Relaxed structures from a DFT study of C on Al's site next to La on Al's site in Al2O3 (R-3c)

They can include metastable forms, forms that only their symmetry keeps from distorting, and reference structures, such as a clean host or a free molecule. Many lattices were held, and may come from another functional. Learned potentials proposed many of the starting structures, and made any amorphous part.

A supercell with the defect (74 Al, 1 C, 1 La and 114 O atoms, charge -1), relaxed in r2SCAN:
190
Lattice="4.7596 10.9917 -4.3321 7.1393 -9.6178 -4.3321 -11.8989 -1.374 -4.3321" pbc="T T T"
Al 0.011 0.037 -11.079
Al 0.045 -2.688 -10.6
Al -2.34 1.354 -10.633
Al 2.396 1.384 -10.593
O -0.897 -4.134 -9.828
O -3.233 -0.047 -9.796
O -0.717 1.261 -9.759
O -3.035 2.844 -9.788
O 1.656 2.862 -9.752
O -0.91 4.129 -9.75
O -3.162 -5.368 -9.687
O -3.127 -2.852 -9.74
O 1.679 -2.848 -9.701
O -0.702 -1.261 -9.748
O 4.037 -1.261 -9.731
O 1.466 0.01 -9.73
O 6.217 0.001 -9.74
O 4.036 1.264 -9.748
O -3.105 5.369 -9.737
Al -4.636 2.677 -9.013
Al -4.792 -5.498 -8.891
Al -0.02 -5.494 -8.855
Al -2.319 -1.41 -8.901
Al 2.395 -1.357 -8.89
Al 7.129 -1.362 -8.906
Al 0.017 2.748 -8.917
Al 4.755 2.751 -8.913
Al -2.379 6.868 -8.902
Al -4.581 -0.027 -8.512
Al -4.761 -8.232 -8.433
Al -2.417 -4.151 -8.401
Al 2.383 -4.095 -8.41
Al 0.033 -0.006 -8.432
Al 4.749 0.007 -8.436
Al 9.528 -0.006 -8.433
Al -2.36 4.116 -8.431
Al 2.39 4.126 -8.419
Al -4.767 8.249 -8.409
La -7.164 3.941 -7.772
O -3.844 -9.595 -7.577
O -6.401 -8.359 -7.595
O -1.657 -8.343 -7.592
O 0.715 -6.752 -7.6
O -4.044 -6.749 -7.568
O -6.227 -5.48 -7.573
O 3.267 -5.503 -7.613
O -4.056 -4.217 -7.559
O 0.735 -4.232 -7.599
O 5.436 -4.224 -7.587
O -1.629 -2.671 -7.598
O -6.413 -2.593 -7.585
O 3.111 -2.63 -7.565
O 7.777 -2.59 -7.567
O -3.79 -1.398 -7.591
O 0.933 -1.379 -7.569
O 5.646 -1.351 -7.563
O 10.441 -1.388 -7.581
O -1.591 -0.16 -7.579
O -6.207 -0.061 -7.612
O 3.108 -0.106 -7.57
O 7.867 -0.107 -7.591
O -3.806 1.403 -7.649
O 0.727 1.477 -7.601
O 5.485 1.478 -7.595
O 10.257 1.486 -7.596
O -5.902 2.139 -7.626
O -1.434 2.746 -7.592
O 3.295 2.72 -7.608
O 8.076 2.748 -7.606
O -4.066 3.947 -7.598
O 0.728 4.015 -7.598
O 5.482 4.004 -7.582
O -1.655 5.605 -7.585
O 3.108 5.61 -7.576
O -6.223 5.904 -7.565
O -3.793 6.888 -7.571
O 0.914 6.871 -7.587
O -1.64 8.144 -7.581
O -6.424 8.226 -7.595
O -1.468 -5.462 -7.541
O -4.064 9.697 -7.516
C -6.688 1.117 -7.145
Al -7.122 -6.871 -6.756
Al -2.374 -6.881 -6.751
Al 2.355 -6.889 -6.763
Al 7.141 1.376 -6.796
Al -2.378 9.65 -6.762
Al 0.01 -2.758 -6.73
Al -4.771 -2.728 -6.733
Al 4.745 -2.745 -6.729
Al 9.4 -2.689 -6.697
Al -2.279 1.324 -6.737
Al 2.364 1.377 -6.735
Al -4.675 5.525 -6.717
Al -0.004 5.496 -6.746
Al 4.753 5.481 -6.629
Al 2.369 -9.616 -6.255
Al 4.738 -5.496 -6.254
Al 7.095 -1.36 -6.259
Al -9.567 2.692 -6.253
Al 4.752 2.745 -6.28
Al -0.015 2.758 -6.281
Al 7.14 6.848 -6.253
Al -2.367 6.9 -6.257
Al 2.384 6.865 -6.256
Al -4.748 -5.486 -6.248
Al -0.003 -5.512 -6.245
Al -2.362 -1.395 -6.247
Al 2.371 -1.373 -6.25
Al -7.184 -1.333 -6.171
Al -4.653 2.631 -6.216
O 1.605 2.611 -5.483
O 6.487 2.597 -5.497
O -5.537 4.186 -5.546
O -0.768 4.24 -5.451
O 3.945 4.172 -5.475
O 6.305 5.415 -5.46
O 4.024 6.809 -5.453
O 4.027 -9.742 -5.413
O 1.647 -8.128 -5.413
O 6.392 -8.141 -5.428
O -0.925 -6.87 -5.411
O 3.823 -6.864 -5.421
O -3.106 -5.604 -5.41
O 1.647 -5.606 -5.42
O 6.367 -5.605 -5.391
O -5.496 -4.005 -5.412
O -0.716 -4.015 -5.41
O 4.017 -4.008 -5.417
O -8.063 -2.765 -5.409
O -3.297 -2.756 -5.418
O 1.464 -2.759 -5.413
O 6.191 -2.737 -5.402
O -10.252 -1.488 -5.417
O -5.48 -1.478 -5.429
O -0.712 -1.5 -5.415
O 4.015 -1.487 -5.404
O -3.069 0.084 -5.398
O 1.67 0.107 -5.403
O 6.418 0.112 -5.41
O -10.49 1.362 -5.402
O -0.896 1.36 -5.421
O 3.864 1.381 -5.389
O -3.049 2.617 -5.413
O -7.944 2.773 -5.395
O -3.303 5.487 -5.422
O 1.399 5.502 -5.449
O -0.75 6.773 -5.41
O 1.645 8.348 -5.411
O 6.426 8.363 -5.429
O 3.835 9.621 -5.424
O -5.529 1.37 -5.294
O -7.908 -0.024 -5.239
Al 4.75 -8.242 -4.599
Al -2.371 -4.129 -4.564
Al 2.378 -4.13 -4.563
Al 0.023 -0.012 -4.567
Al 4.749 -0.025 -4.591
Al -2.378 4.11 -4.565
Al 2.241 4.091 -4.611
Al 4.77 8.253 -4.609
Al -9.533 -0.001 -4.545
Al -4.732 -0.024 -4.526
Al -7.151 1.377 -4.329
Al 2.369 -6.863 -4.1
Al -4.755 -2.754 -4.092
Al 0.008 -2.769 -4.075
Al 4.753 -2.737 -4.08
Al -2.371 1.352 -4.082
Al 2.386 1.426 -4.053
Al -0.05 5.513 -4.085
O 3.133 -5.385 -3.269
O -1.657 -2.853 -3.266
O 0.746 -1.275 -3.251
O -1.448 -0.017 -3.251
O 2.854 2.968 -3.323
O 0.703 4.098 -3.279
O 0.933 -4.138 -3.233
O 3.117 -2.853 -3.245
O -4.019 -1.282 -3.247
O -6.192 0 -3.237
O 3.35 0.05 -3.229
O -3.986 1.244 -3.202
O 0.71 1.24 -3.25
O -1.694 2.849 -3.242
O 2.627 5.422 -3.234
Al -2.377 -1.382 -2.409
Al 2.393 -1.368 -2.396
Al -0.045 2.729 -2.416
Al 0.005 -0.003 -1.929
